First-principles data

r2SCAN+rVV10 run on non-polar orthorhombic (Pbcn) HfO2 with N on 3.12% of the anion sites and F on 3.12% of the anion sites, Hf32O60N2F2 supercell, zero stress finished: F effective coordination number = 2.9, average first-shell bond length of F = 2.255 Å